First-principles data

| crystal | symmetry | functional | enthalpy of formation [eV atom⁻¹] |
|---|---|---|---|
| Ba24Pt3ZrTi20O72 | No. 156 | r2SCAN meta-GGA | -3.2 |
| Ba3MoN4 | No. 61 | r2SCAN meta-GGA | -1.1 |